DFT results

| Compound | System | Functional | Quadrupole coupling eQVzz/h of ¹¹⁵In [MHz] | Net spin on the atom (in its Voronoi cell) [electrons] |
|---|---|---|---|---|
| bixbyite diindium trioxide | molybdenum replacing indium next to silicon replacing indium, charge +2, spin 1, on the In site with 6 O at a mean 2.19 Å and the In site with 6 O at a mean 2.19 Å, about C1 symmetry, nucleus: In with 6 O at 2.16 to 2.33 Å, 3.41 Å from the atom with the most spin | DD-PBE0 on HSE06 geometries | 179 | 0.007 |